First-principles data

At the HSE06 on r2SCAN geometries level, an O vacancy holding one H (charge 0; as H on metal; the missing O was bonded to 2 In and 2 Zn; nearest metals Zn at 1.7 Å, Zn at 1.8 Å, Ga at 2.7 Å, In at 2.7 Å and Ga at 3.3 Å) in amorphous InGaZnO4 (cooled at 270 K/ps) (remark: not checked against measurements; a learned potential made the glass; it may ionize in a larger cell; this form is never the stable one in HSE06) shows a standard deviation of the complete electron paramagnetic resonance line shape from hyperfine coupling to indium, gallium and hydrogen nuclei of 758.6 mT, an RMS field spread σB of the whole In, Ga and H EPR hyperfine pattern about its center of gravity (largest single-nucleus contribution excluded) of 13.0 mT and a fractional spin participation ratio in a supercell of approximately 170 atoms of 0.025. According to DFT (r2SCAN), an O vacancy with one H 2.5 Å away (charge 0; as H on metal; the missing O was bonded to 1 In and 3 Ga; the metals nearest to the vacant site are Ga at 1.8 Å, Ga at 2.0 Å, Ga at 2.3 Å, In at 2.6 Å and Ga at 3.2 Å) in amorphous InGaO_x (In/Ga = 1/2) (remark: not checked against measurements; a learned potential made the glass; this form is never the stable one in HSE06) has a standard deviation of the complete electron paramagnetic resonance line shape from hyperfine coupling to indium, gallium and hydrogen nuclei of 84.7 mT, an RMS field spread σB of the whole In, Ga and H EPR hyperfine pattern about its center of gravity (largest single-nucleus contribution excluded) of 14.2 mT and a fractional spin participation ratio in a supercell of approximately 180 atoms of 0.034.